Calculated properties

GaN:Sr,Si (4.17 and 4.17 cat%, respectively), layered hexagonal structure with the layers fixed flat, cell and ions relaxed to zero stress, single Ga₄₄Sr₂Si₂N₄₈ SQS cell by DFT (r2SCAN) (remark: not checked against measurements) -> energy above the wurtzite phase 495.5 meV per formula unit